Within GGA-PBEsol, the point defect Bi_Ge in Sr₃GeO (Imma, orthorhombic) (substituted fraction x = 1/8) is found to have a substitution energy of -0.57 eV.

The point defect Ta_Zr in TiZr₂HfSi₈ (Amm2, orthorhombic) (substituted fraction x = 1/8) was studied in HSE, where its substitution energy equals 1.25 eV.

The point defect Cu_Co (next to 4 Co and 8 Pt) in Pt₄Co₃Fe (I4/mmm, tetragonal) (substituted fraction x = 1/12) was studied in GGA-PBEsol, where its substitution energy equals 0.00 eV.

Within r²SCAN, the point defect Ga_Al (4-fold site) in Al₃ZnPd₄La₂ (C222, orthorhombic) (substituted fraction x = 1/9) is found to have a substitution energy of -0.04 eV.

Within SevenNet-0 (machine-learned potential), the point defect Si_N in cubic antiperovskite Sr₃NBi (substituted fraction x = 1/7) is found to have a substitution energy of 2.28 eV.

Within PET-OMat-S (machine-learned potential), the point defect Sr_K in beta-KP₂SbSe₆ (P2₁, monoclinic) (substituted fraction x = 1/4) is found to have a substitution energy of -1.56 eV.

Vanadium replacing Ru (site 2 of 3) in Ru₃Ca₂O₈ (P1, triclinic) (substituted fraction x = 1/6) was studied in r²SCAN, where its substitution energy equals -5.11 eV.

Within MS1, the point defect Cd_Mg (next to 4 Mg and 12 Zn) in Zn₈TiMg₃ (P3m1, trigonal) (substituted fraction x = 1/9) (remark: doubtful: it includes the strain energy of another functional's geometry) is found to have a substitution energy of 0.34 eV.

The point defect Au_Co in cobalt distannide (I4/mcm, tetragonal) (substituted fraction x = 1/8) was studied in DFT-LDA (remark: doubtful: it includes the strain energy of another functional's geometry), where its substitution energy equals 0.55 eV.

P substituting for O (next to 1 Cd and 3 Zn) in Mg2CdZnO4 (P3m1) (1 in 16) was studied in r²SCAN, where its substitution energy equals 4.18 eV.

Within PET-MAD-S 1.6+D3(BJ) (machine-learned potential), the point defect In_Sn in SnHgCu₂SSe₃ (Cm, monoclinic) (substituted fraction x = 1/4) is found to have a substitution energy of -0.59 eV.

Within MACE-MPA-0 (machine-learned potential), the point defect P_N (site 1 of 2) in In₃BN₄ (P6₃mc, hexagonal) (substituted fraction x = 1/16) is found to have a substitution energy of 0.88 eV.

The point defect Ca_Mg (12-fold site) in Zn₄Mg₆Sr (P6̄m2, hexagonal) (substituted fraction x = 1/18) was studied in PET-OMat-S (machine-learned potential), where its substitution energy equals 0.00 eV.

Ni substituting for N in PtN2 (Pa-3) (1 in 16) was studied in rVV10 (remark: doubtful: it includes the strain energy of another functional's geometry), where its substitution energy equals 3.36 eV.

Within HSE, Zn substituting for In in a sheet of InGaTe2 (1 in 9) (remark: doubtful: it includes the strain energy of another functional's geometry) is found to have a substitution energy of 0.83 eV.

S substituting for Se (next to 4 In) in CaMnIn4Se8 (R3m) (1 in 16) was studied in MACE-MPA-0 (machine-learned potential), where its substitution energy equals 0.03 eV.